Calculated properties

Compound & Case & Theory & Remark & Total ionization cross section at an incident electron energy of 50 eV [Å²] & Total ionization cross section at an incident electron energy of 70 eV [Å²] & Total ionization cross section at an incident electron energy of 100 eV [Å²] & Total ionization cross section at an incident electron energy of 200 eV [Å²] & Total ionization cross section at an incident electron energy of 500 eV [Å²] & Total ionization cross section at an incident electron energy of 1000 eV [Å²] \\
\hline
gaseous Y(NMe2)2(OH) & name: bis(dimethylamido)(hydroxo)yttrium & binary-encounter-Bethe (BEB) theory on Hartree-Fock orbitals with an ωB97M-V threshold & not checked against measurements & 20.6 & 22.0 & 21.6 & 17.3 & 10.3 & 6.24 \\
gaseous RhCp(PH3) & name: (cyclopentadienyl)(phosphine)rhodium & binary-encounter-Bethe (BEB) theory on G0W0 levels//ωB97X-D3(BJ) & not checked against measurements; a ground state's spin is unsure & 25.0 & 25.8 & 24.7 & 19.3 & 11.2 & 6.78 \\
gaseous Hacnac & name: 4-methylamino-3-penten-2-one & binary-encounter-Bethe (BEB) theory on G0W0 levels//ωB97X-D3(BJ) & not checked against measurements & 18.8 & 20.0 & 19.6 & 15.7 & 9.31 & 5.66 \\
gaseous Cr(OH) & name: hydroxochromium & binary-encounter-Bethe (BEB) theory on G0W0 levels//ωB97X-D3(BJ) & not checked against measurements & 6.54 & 7.00 & 7.02 & 6.00 & 3.80 & 2.38 \\
gaseous Sn(SiH3) & name: (silyl)tin & binary-encounter-Bethe (BEB) theory on G0W0 levels//ωB97X-D3(BJ) & not checked against measurements & 10.5 & 10.0 & 8.90 & 6.23 & 3.32 & 1.93 \\
gaseous TiCl2(NH3) & name: amminedichlorotitanium & binary-encounter-Bethe (BEB) theory on G0W0 levels//ωB97X-D3(BJ) & not checked against measurements & 14.3 & 14.8 & 14.3 & 11.2 & 6.52 & 3.94 \\
gaseous Ir(C5Me5) & name: (pentamethylcyclopentadienyl)iridium & binary-encounter-Bethe (BEB) theory on G0W0 levels//ωB97X-D3(BJ) & not checked against measurements; a ground state's spin is unsure & 35.7 & 36.8 & 35.3 & 27.5 & 15.9 & 9.59 \\
gaseous BMe2 & name: dimethylboron & binary-encounter-Bethe (BEB) theory on G0W0 levels//ωB97X-D3(BJ) & not checked against measurements & 8.43 & 8.75 & 8.37 & 6.46 & 3.71 & 2.23 \\